Calculated properties

Q: What does r2SCAN give for Au₈Zn₂Al₃ (Cmmm, orthorhombic)?
A: The unscreened plasma energy of the conduction electrons is 6.83 eV, the minimum unscreened plasma energy over polarizations is 6.17 eV, the LSPR quality factor −ε′/ε″ (λ = 633 nm) is 1.7, the percentage of solar radiation absorbed by an opaque slab is 18 %, the visible transmittance T_vis at a film thickness of 10 nm is 27 % and the spectral width of the hyperbolic regime is 0.00 eV.

Measurements on La5Co19 (phase not stated) find a saturation magnetisation of 0.625 T.
Task: estimate the r2SCAN result for La₅Co₁₉ (R3̄m, rhombohedral).
Answer: saturation magnetic polarisation J_s 0.86 T and spin polarization at E_F -68 %

Task: estimate the r2SCAN result for Na₄PuO₄ (C2/m, monoclinic).
Answer: energy separation to the next valence band of the same spin 0.08 eV

Q: What does r²SCAN+rVV10 give for PdSe₂Cl₆ (C2/c, monoclinic)?
A: The Se-site V_zz is -64.9 ×10²¹ V/m² and the quadrupole asymmetry parameter for selenium is 0.24.